Simulation summary

formula & space group & system & theory & remark & result \\
\hline
zinc-blende magnesium telluride & - & ε_[111] = -1.5%, uniaxial & DFT (LDA) & - & median energy of the optical transitions 4.846 eV; energy relative to the unstrained cell 1.033 meV/atom; uniaxial stress, positive in tension -0.661 GPa \\
MgCdAgInS$_{4}$ & Cm & - & DFT-PBEsol & - & median energy of the optical transitions 5.165 eV \\
SrW2Se6 & C2/m & - & HSE06+BSE & - & median energy of the optical transitions 2.798 eV \\
BaAgAlF$_{6}$ & P312 & P = 1.5 GPa & DFT-PBEsol & - & median energy of the optical transitions 13.03 eV \\
alpha-PbO2-type SnO2 & Pbcn & +1.2% uniaxial strain along [001] & DFT-r2SCAN & - & median energy of the optical transitions 9.537 eV; energy relative to the unstrained cell 1.185 meV/atom; uniaxial stress, positive in tension 2.905 GPa \\
Rb$_{2}$PbCd$_{2}$Se$_{4}$ & C2/m & P = 6 GPa & DFT-r2SCAN & - & median energy of the optical transitions 5.075 eV \\
2H beta-gallium selenide & - & ε_[0001] = -0.5%, uniaxial & DFT (LDA) & - & median energy of the optical transitions 4.447 eV \\
Li$_{7}$TaO$_{6}$ & R3 & +0.75% shear deformation between [0001] and [11$\bar{2}$0] & DFT-PBEsol & - & median energy of the optical transitions 8.467 eV; energy relative to the unstrained cell 0.119 meV/atom; shear stress 0.583 GPa \\
ε-bismuth oxide & - & ε_[100] = +2%, uniaxial & DFT-r2SCAN & - & median energy of the optical transitions 6.367 eV \\
CdHg$_{3}$MgSe$_{5}$ & Imm2 & P = 4.5 GPa & r2SCAN+D4 & - & median energy of the optical transitions 4.438 eV \\
alpha-carbon monoxide & - & -3.6% strain along the [001] axis, no transverse cell relaxation & r2SCAN+D3(BJ) & - & median energy of the optical transitions 10.91 eV; energy relative to the unstrained cell 1.473 meV/atom; uniaxial stress, positive in tension -0.184 GPa \\
cesium lead iodide (CsPbI$_{3}$) & Cmcm & +1.6% (001) biaxial strain, out-of-plane dimension fixed & DFT-r2SCAN & - & median energy of the optical transitions 5.039 eV; energy relative to the unstrained cell 1.969 meV/atom; mean in-plane stress, positive in tension 0.430 GPa \\
WAlO4 & C2/m & - & DFT-r2SCAN & doubtful: two programs disagree under PBEsol & median energy of the optical transitions 6.015 eV \\
SbNbO$_{4}$ & C2/c & - & DFT-PBEsol & - & median energy of the optical transitions 5.141 eV \\
InNbP2O8 & C2/m & at 9 GPa & DFT-PBEsol & - & median energy of the optical transitions 1.035 eV \\
strontium oxide (SrO) & P6$_{3}$/mmc & biaxially strained by -1% in the (11$\bar{2}$0) plane & HSE06+BSE & - & median energy of the optical transitions 7.916 eV \\